crystal & space group & case & theory & maximum host-atom displacement [Å] \\
\hline
SnHf$_{3}$S$_{8}$ & P-3m1 & neutral H interstitial, calculated in a cell of 36 atoms & PBE+D3(BJ) & 0.214 \\
WMoS2Te2 & P-6m2 & neutral H interstitial, 24-atom cell & rVV10 & 0.047 \\
BiPbAu$_{4}$ & F-43m & neutral Pb self-interstitial, calculated in a cell of 24 atoms & DFT (PBE) & 1.495 \\
C & R-3m & neutral C self-interstitial, calculated in a cell of 36 atoms & rev-vdW-DF2 & 0.146 \\
ordered W$_{0.5}$Mo$_{0.5}$Se$_{2}$ & P-6m2 & neutral W self-interstitial, calculated in a cell of 24 atoms & PBE+D3(BJ) & 1.044 \\
D022 Ni$_{3}$V & I4/mmm & neutral H interstitial, calculated in a cell of 36 atoms & DFT (PBE) & 0.070 \\
hexagonal diamond Si & P6$_{3}$/mmc & neutral Si self-interstitial, calculated in a cell of 36 atoms & DFT (r2SCAN) & 0.069 \\
Si$_{3}$C & P-4m2 & neutral Si self-interstitial, calculated in a cell of 32 atoms & DFT (PBE) & 1.075 \\
LiBaGaF6 & P312 & neutral H interstitial, 27-atom cell & DFT (PBE) & 0.030 \\
gamma-AlH$_{3}$ & - & neutral Al vacancy (site 1 of 2), calculated in a cell of 48 atoms & DFT (PBE) & 3.328 \\
VNbCN & P3m1 & neutral H interstitial, under -1.5% of biaxial strain in the (0001) plane, 36-atom cell & DFT (PBEsol) & 0.048 \\
rhombohedral HfO₆SnZn₂ & R3 & neutral Cuᵢ center, 40 atoms/cell & DFT (PBE) & 1.015 \\
In$_{3}$P$_{2}$As & C222 & neutral In self-interstitial, calculated in a cell of 24 atoms & DFT (PBE) & 0.313 \\
Ni & I4/mmm & neutral B interstitial, under +1.5% of biaxial strain in the (001) plane, 27-atom cell & DFT (PBE) & 0.143 \\
BaThBr6 & Pmma & neutral Ba interstitial, 32-atom cell & rVV10 & 0.568 \\
TlI & I4/mmm & neutral I self-interstitial, (001)-oriented, in-plane biaxial strain of +1%, supercell size 32 atoms & DFT (PBE) & 0.600 \\